DFT results

crystal, space group, method, lowest q = 0 optical phonon frequency ν_opt (minus sign if imaginary) [cm^-1]
Ge₅C, "P3̄m1, no. 164", DFT (r2SCAN), 45.57